Simulation summary

| formula | space group | theory | result |
|---|---|---|---|
| SmSeCl | Pmmn | r2SCAN+rVV10 | dNN(Sm–Cl) 2.73 Å; dNN(Sm–Se) 2.88 Å |
| orthorhombic BaAgF4 | #63 | DFT-r2SCAN | dNN(Ag–F) 2.10 Å; dNN(Ba–F) 2.68 Å |